Simulation summary

MgZn5O6 (magnesium zinc oxide) (R3, rhombohedral) / SevenNet-0 (machine-learned potential) / bulk modulus 131 GPa
GaAl2As3 (gallium aluminum arsenide) (P3m1, trigonal) / PBEsol / bulk modulus 72 GPa